Calculated properties

crystal; functional; remark; result
ligand-dissociation step Ru(cyclo[C(CHCH3)CHCHCHCHCH])(CH2CHCHCH2)* ⟶ Ru(CH2CHCHCH2)* + cyclo[C(CHCH3)CHCHCHCHCH]* at the Ru(0001) surface; r²SCAN+rVV10//rev-vdW-DF2; "the same calculation in rev-vdW-DF2 missed its lab check; the saddle has no imaginary mode on a rigid slab; the barrier may be too low, as DFT didn't follow the whole path"; activation energy from the adsorbed reactant 0.44 eV
O-transfer step from adsorbed CF2O to the Ir(211) surface, CF2O* → CF2* + O*; RPBE//rev-vdW-DF2; -; "activation energy from the adsorbed reactant 0.96 eV; transition-state energy relative to the gas-phase reactant 0.54 eV"